{"formula": "orthorhombic La2YNbO7", "sg": "Ama2", "xc": "PBE", "remark": "doubtful: it includes the strain energy of another functional's geometry", "formation energy [eV/atom]": -3.32}
{"formula": "monoclinic HfZrTi2S8", "sg": "Pm", "case": "Cu-on-Ti substitution (CuTi) (site 1 of 2), substitution level 1/4", "xc": "PBEsol", "substitution energy [eV]": 4.98}
{"formula": "MgCr2O4", "sg": "I41/amd", "case": "neutral Cr-on-Mg antisite, 28-atom cell", "xc": "PBEsol", "mean outward shift of the defect site's first shell of neighbours [Å]": -0.015, "largest shift of a host atom [Å]": 0.064}
{"formula": "Ge2BiSbTe5", "sg": "Cm", "case": "(010) surface, 6.1 Å film", "xc": "WC", "remark": "doubtful: it includes the strain energy of another functional's geometry", "surface energy [J/m2]": 0.20}
{"formula": "zinc-blende GaAs", "sg": "F-43m", "expt.": "band gap = 1.43 eV (sphalerite, at Γ)", "xc": "HSE06", "calculated widest gap near the Fermi level [eV]": 1.018, "calculated gap between filled and empty levels [eV]": 1.018}
{"formula": "monoclinic ordered GeS0.5Te0.5", "sg": "Cm", "case": "(010) slab, t_film = 6.0 Å", "xc": "PBE", "ionization energy [eV]": 5.01}
{"formula": "InSbSeSTe", "case": "atomically thin sheet", "xc": "PBEsol", "remark": "doubtful: the cell and its end members may not have kept one structure", "energy of mixing from InSbSe2Te and InSbS2Te as such sheets [meV/atom]": 3.492}
{"formula": "tetragonal ordered Mg0.5Zn0.5O", "sg": "P-4m2", "case": "Al-on-Mg substitution (AlMg), substitution level 1/8", "xc": "PBEsol", "lattice constant a [Å]": 3.248, "lattice constant c [Å]": 4.495, "mean distance from the doped site to its 4 nearest neighbours [Å]": 1.803, "change in volume per atom [%]": 0.101}